Computed values

Within DFT-r2SCAN, MnFeGa$_2$ in P4/mmm is found to have a largest atomic magnetic moment of 3.35 μ_B, a μ$_{0M}$ of 0.00 T, an absolute spin polarisation at the Fermi level of 0.00 % and an E(lowest non-FM order) − E(FM) of -88 meV per magnetic atom.

Within the RPA on the spins' coupling (on r2SCAN+U's orbitals), FeIn2AlO6 in P-6m2 is found to have a FM stabilisation energy in the random-phase approximation (RPA) of -195 meV per magnetic atom and an exchange coupling J through a single anion (RPA) of -48.7 meV.

Within DFT-r2SCAN, Tl5Si2 in Pmm2 is found to have a formation energy from the elements of 0.03 eV atom⁻¹.

PtAs$_2$O$_6$ in P$\bar{3}$1m was studied in DFT-r2SCAN, where its bulk modulus K equals 173 GPa.

Within r2SCAN+rVV10, Hf$_2$PNS in R$\bar{3}$m is found to have a magnetic moment per atom of 0.00 Bohr magnetons per atom.

Within diffusion Monte Carlo on cohesion (with LDA's fixed nodes, against r2SCAN+rVV10), Sc2SbNSe3 in P-3m1 is found to have a change in cohesive energy on going from DFT to diffusion QMC of -0.24 eV atom⁻¹.

Ru4C in P63/mmc was studied in DFT-r2SCAN, where its formation energy from the elements equals 0.18 eV atom⁻¹.

Ti4CrFeC4H2 in P4mm was studied in DFT-r2SCAN, where its mass per unit volume equals 5.06 g/cm³, its decomposition energy ΔE$_d$ (compound minus competing phases) equals 90 meV atom⁻¹, its E$_{coh}$ per atom equals 5.78 eV atom⁻¹ and its DOS(E$_F$) equals 0.27 per eV per atom.

Cu$_2$Sn$_2$O$_5$ in P1 was studied in r2SCAN+rVV10, where its V/N equals 11.6 Å3/atom.

Within r2SCAN+U, K$_2$Ba$_2$Cu$_5$Ti$_5$F$_{36}$ in P$\bar{1}$ is found to have a magnetic moment per atom of 0.02 Bohr magnetons per atom.

MgMn$_7$ in Im$\bar{3}$m was studied in DFT-r2SCAN, where its modulus of rigidity equals 53 GPa and its Young's modulus equals 128 GPa.

SrCu$_3$O$_3$ in Amm2 was studied in DFT-r2SCAN, where its V/N equals 15.6 Å3/atom.

Within DFT-PBEsol, Sc$_2$CrN$_3$ in P$\bar{3}$m1 (compare: elements) is found to have a V$_0$ (PBEsol) of 10.07 Å3/atom, a PBEsol formation energy of -1.598 eV atom⁻¹ and a PBEsol max. site moment of 1.97 μ_B.

SrHfSe$_3$ in Cmcm was studied in r2SCAN+rVV10, where its bulk modulus K equals 65 GPa.

Within r2SCAN+rVV10, HfF$_4$ in I4/mmm is found to have a mass per unit volume of 6.57 g/cm³ and an E$_{coh}$ per atom of 6.02 eV atom⁻¹. Measurements on HfF4 (C2/c) find a cohesive energy of 5.97 eV per atom (heats of formation). Measurements on HfF4 (monoclinic, C2/c) find a density of 7.13 g/cm³.

Within DFT-r2SCAN, V$_2$Mn$_3$Ga in P$\bar{3}$m1 is found to have a V/N of 13.6 Å3/atom.

Within r2SCAN+U, SrMnGa$_2$O$_6$ in C2/m is found to have a mass per unit volume of 4.85 g/cm³.

La2CoN2 in I4/mmm was studied in DFT-r2SCAN (remark: the magnetic order is undecided), where its magnetic moment per atom equals 0.00 Bohr magnetons per atom.

Within r2SCAN+U, Ru$_3$O$_8$ in P2$_1$/c is found to have a magnetic moment per atom of 0.00 Bohr magnetons per atom.

Within DFT-r2SCAN, CrBe$_3$ in Pm$\bar{3}$m is found to have a magnetic moment per atom of 0.00 Bohr magnetons per atom.

Within DFT-r2SCAN, perovskite LuNiO$_3$ in Pnma is found to have a mass per unit volume of 9.18 g/cm³, a decomposition energy ΔE$_d$ (compound minus competing phases) of -23 meV atom⁻¹, an E$_{coh}$ per atom of 6.00 eV atom⁻¹ and a DOS(E$_F$) of 0.13 per eV per atom.

Within r2SCAN+U, Cu$_3$Fe$_2$W$_2$O$_{12}$ in Pn$\bar{3}$ is found to have a mass per unit volume of 7.04 g/cm³ and a decomposition energy ΔE$_d$ (compound minus competing phases) of 23 meV atom⁻¹.

Within DFT-r2SCAN, elpasolite-type Rb$_2$NaAlF$_6$ is found to have a V/N of 14.2 Å3/atom.

Within r2SCAN+rVV10, Ru3Se5F2 in Pca21 is found to have a mass per unit volume of 7.30 g/cm³, a decomposition energy ΔE$_d$ (compound minus competing phases) of 50 meV atom⁻¹, an E$_{coh}$ per atom of 4.39 eV atom⁻¹ and a DOS(E$_F$) of 0.23 per eV per atom.

Pb3ZrO5 in Pca21 was studied in r2SCAN+rVV10, where its computed E$_g$ (direct) equals 1.52 eV.

Within DFT-r2SCAN, the (103) MnCoB surface in Fmmm is found to have a surface energy per unit area of 2.44 J/m².

Within DFT-r2SCAN, CaZn$_2$O$_3$ in P3m1 is found to have a mass per unit volume of 4.85 g/cm³, a decomposition energy ΔE$_d$ (compound minus competing phases) of 39 meV atom⁻¹, an E$_{coh}$ per atom of 4.38 eV atom⁻¹ and a DOS(E$_F$) of 0.06 per eV per atom.

Within DFT-r2SCAN, CaSeO$_4$ in Cmce is found to have a bulk modulus K of 68 GPa.

YVSi in P4/nmm was studied in DFT-r2SCAN, where its magnetic moment per atom equals 0.20 Bohr magnetons per atom.

Within HSE06+D3, ScHfC2N5 in P-1 is found to have a magnetic moment per atom of 0.00 Bohr magnetons per atom.

Bi$_6$Fe$_4$O$_{15}$ in P1 was studied in r2SCAN+U, where its mass per unit volume equals 7.82 g/cm³ and its decomposition energy ΔE$_d$ (compound minus competing phases) equals 48 meV atom⁻¹.

TaNbIr$_8$ in Amm2 was studied in revTPSS, where its V/N equals 14.5 Å3/atom.